Simulation summary

According to GGA-PBEsol, the vanadium interstitial in bixbyite yttrium(III) oxide (in the lowest form on its migration path) (remark: the supercell may bias an open shell's anisotropy; not checked against measurements) has a min eig(P_ij), elastic dipole tensor, q = +2, E_F − E_VBM = 0 (positive for expansion) of 4.5 eV, a middle of the three eigenvalues of the elastic dipole P, charge state q = +2, Fermi level pinned at the VBM, P > 0 for expansion of 4.5 eV and an elastic dipole tensor, max. principal value (q = +2, E_F at VBM, > 0 for expansion) of 11.7 eV.
At the HSE06-D3(BJ) on r2SCAN+rVV10 geometries level, a vertically stacked bilayer of ZrSSe over HfSe2 (ZrSSe ordered S-Zr-Se from below) in AbC BcA stacking (sites lettered from the bottom, anions in capitals, strained to a common lattice) (remark: not checked against measurements; sensitive to the layer spacing, which this method didn't relax) shows a stacking energy relative to AbC AbC of 36.48 meV per unit cell.
At the DD-r2SCAN level, a silicon dopant on a hafnium site (SiHf) in HfZrO4 (hafnium zirconate) [Pc] (net spin 0 μB at charge 0 and 1 μB at charge -1, in a metastable form at charge -1) (remark: it has rearranged away from the named sites; from an extrapolated curve; such values missed their lab check) shows a Franck–Condon relaxation energy in charge state -1 after a vertical transition from charge state 0 of 0.89 eV and a Huang–Rhys S of the final charge state -1 after a vertical transition at the geometry of charge state 0 of 20.
At the HISS level, an O dangling bond (backed by one Si) with added OH near the interface of SiO2 on the polar faces of 4H-SiC (3.3 Å into the amorphous SiO2 from interface 1, the Si face, (0001), of 4H-SiC against SiO2) (remark: one site in one model; the site was built around H, so may be tight; a lower structure may be missing; not checked against measurements) shows a binding energy with respect to a gas-phase OH radical, positive when bound, with charge q = 0 before and after of 1.98 eV, a binding energy (positive if bound) relative to a free OH radical (Fermi level at the VBM of 4H-SiC) of 1.98 eV, a binding energy (positive if bound) relative to a free OH radical (Fermi level at mid-gap of 4H-SiC) of 1.67 eV and a binding energy (positive if bound) relative to a free OH radical (Fermi level at the CBM of 4H-SiC) of -0.16 eV.
According to TASK, substitutional aluminum on the indium site with additional hydrogen in the vicinity of the amorphous Al2O3/bixbyite In2O3(001) interface (6.6 Å into the bixbyite In2O3 from interface 1) (remark: one site in one model; one charge is only metastable; involves a charge at which the stack's own anions bond to each other; its depth differs with its charge; the same calculation in HSE06 missed its lab check) has an ε(+3/+1) relative to the valence band maximum of bixbyite In2O3 of -0.17 eV.
At the r2SCAN on HSE06 geometries level, the sodium–nitrogen complex (NaMg–NO) in rock salt magnesia (charge -1, spin 1/2, about C4v symmetry, nucleus: O with 6 Mg at 2.08 to 2.13 Å, 3.01 Å from the atom with the most spin, mean of 4 alike) shows a ¹⁷O quadrupole coupling constant of 0.36 MHz and an integrated spin magnetization in the atom's Voronoi volume of -0.002 electrons.
At the r2SCAN on HSE06 geometries level, beryllium at a substitutional site (BeSi) in diamond cubic elemental silicon (charge -1, spin 1/2, about Cs symmetry, nucleus: Si with 1 Be at 2.33 Å and 3 Si at 2.35 to 2.36 Å, with the most spin) (remark: probably depends on the cell's size) shows an integrated spin magnetization in the atom's Voronoi volume of 0.146 electrons.
According to RPBE, intergranular diffusion of Mg along the Σ9 (221)[1-10] symmetric tilt boundary in fcc Cu (remark: the same calculation in r2SCAN missed its lab check) has a solute segregation energy from the preferred site in bulk copper (negative for binding) of -0.27 eV.
At the GGA-PBEsol level, Cd on In's site in bixbyite In2O3 [Ia-3] (C2-symmetric In site, charge -1) shows a Cd-O bond length (2 nearest O atoms) of 2.22 Å, a harmonic cadmium–oxygen stretch constant for the 2 closest oxygen atoms of 4.6 eV/Å², an interatomic distance r(Cd–O) to the 3rd through 4th closest O atoms of 2.32 Å, a Cd–O stretching force constant for the 3rd to 4th nearest O atoms of 2.3 eV/Å², a distance from Cd to each of its 5th through 6th closest O neighbors of 2.34 Å and a Cd–O stretching force constant for the 5th to 6th nearest O atoms of 2.2 eV/Å².
At the r2SCAN on r2SCAN+rVV10 geometries level, an N atom (bonded to 2 O and La of the surface) of reacted NF3 (split into NO (with O from the slab, on La and O) and 3 × F (on La)) on bare hexagonal La2O3(0001) (coverage 0.83 per nm²) (remark: other products may be lower; a little less sure, as it converged slowly) shows a Bader atomic charge q(N) in the core-hole final state, hole charge counted of 0.05 e and a Bader electron gain ΔN of the adsorbate in response to core ionization (overestimates the transferred charge) of 1.45.
At the HSE level, the vacancy–lithium complex (VO–LiZn) in wurtzite zinc(II) oxide (charge 0, spin 1/2, about Cs symmetry, nucleus: O with 4 Zn at 1.94 to 1.99 Å, 1.94 Å from the atom with the most spin, mean of 2 alike, the lower in isotropic coupling's size of 2 such) (remark: this charge is never the stable one) shows a smallest-magnitude principal value of the ¹⁷O hyperfine tensor of -13.2 MHz, a principal component of A(¹⁷O) with the second-largest magnitude of -13.2 MHz, a largest-magnitude principal value of the ¹⁷O hyperfine tensor of -23.3 MHz and a core spin-polarisation contribution to A_iso(¹⁷O) of 2.46 MHz.
At the LAK on r2SCAN geometries level, a Zn atom (bonded to 4 O; 3.59 Å from the defect) (the higher in coupling of 2 such) at an O vacancy holding one H (charge +1; as H on metal; the missing O was bonded to 2 In and 2 Zn; nearest metals Zn at 2.0 Å, Zn at 2.0 Å, In at 2.2 Å, In at 2.9 Å and Zn at 3.2 Å) in amorphous In-Zn-O with In:Zn = 1:5 (remark: such values missed their lab check; a learned potential made the glass) shows a ⁶⁷Zn quadrupole coupling C_Q (eQV_zz/h) of 8.9 MHz.
At the r²SCAN level, an O atom (bonded to 2 In and 2 Ga at 1.88 to 2.45 Å) in amorphous In-Ga oxide (In:Ga = 1:1) (defect-free, quenched sample 7) (remark: such values missed their lab check; a learned potential made the glass) shows a C_Q (e²qQ/h) of ¹⁷O of 3.01 MHz and a η (EFG) of 0.18.
According to ωB97M-V/SMD//B3LYP-D4, the second transition state in the aqueous cleavage of the Sn-O bond of Sn(OH)3-OIn(OH)2(H2O) (a cluster model of an oxide of In, Ga, Zn or Sn, such as IGZO or ITO) by HF with H3O⁺ (3 further explicit waters, etchant at 1 mol/L, its parts already together, a path on which the metal first binds the new group; at this point: 2 H transfers) has a Sn-O Wiberg bond order (bond to the leaving group) of 0.31, an intrinsic atomic orbital (IAO) charge on the Sn center of 2.00 e and a leaving O atom charge (IAO) of -0.74 e.
At the r2SCAN on HSE06 geometries level, the phosphorus–lanthanum complex (PSi–LaHf) in hafnon (hafnium orthosilicate) (charge -1, spin 1/2, about C1 symmetry, nucleus: O with 1 Si at 1.63 Å and 2 Hf at 2.11 to 2.26 Å, 3.21 Å from the atom with the most spin) (remark: this charge is never the stable one) shows a ¹⁷O quadrupole coupling constant of -2.60 MHz and an integrated spin magnetization in the atom's Voronoi volume of 0.025 electrons.
According to r2SCAN+rVV10//rev-vdW-DF2, the reaction CH2N* → HCN* + H* on Al-terminated D023-ZrAl3(110) (remark: not checked against measurements) has a surface reaction energy ΔE, each adsorbate in its own cell of 0.75 eV.